Simulation summary

With HSE06, we obtain for K2NaAuO2 (Ibam) a calculated band gap of 3.22 eV. Calculations on BaRh2H7 (Cmmm) with r²SCAN yield a calculated band gap of 0.00 eV. Calculations on defect chalcopyrite zinc selenogallate with r2SCAN+rVV10 yield a calculated band gap of 2.06 eV. In the lab, it shows a band gap of 2.2 eV (defect chalcopyrite, 298 K, approximate). With HSE06, we obtain for Cd3AsCl3 (P-3m1, No. 164) a calculated band gap of 2.40 eV.